First-principles data

compound  functional  remark  separation energy [J m-2]
Σ59 (7-13)[11-2] symmetric tilt grain boundary in diamond-cubic Ge  r2SCAN meta-GGA  not checked against measurements; the cut leaves faces that lie above the crystal's plain ones  1.83